Simulation summary

| Crystal | Symmetry | Case | Functional | Remark | Electron effective mass [m_e] |
|---|---|---|---|---|---|
| CoSeCl | C2/m | - | r2SCAN+rVV10 | doubtful | 0.74 |
| C2Cl2FNS | P212121 | - | r2SCAN+D3(BJ) | - | 2.59 |
| CdGePAs | Pc | - | DFT-PBEsol | doubtful: the gap is so narrow that the bands may be inverted | 0.03 |
| ZnCdS2 | P3m1 | -2% equibiaxial strain in (0001) | DFT (LDA) | - | 0.15 |